First-principles data

crystal	symmetry	theory	mean Bader atomic volume of lanthanum [Å3]	mean Bader atomic volume of ruthenium [Å3]	mean Bader atomic volume of zinc [Å3]
intermetallic LaRu2Zn3	P6/mmm, no. 191	r2SCAN	21.2	18.7	14.7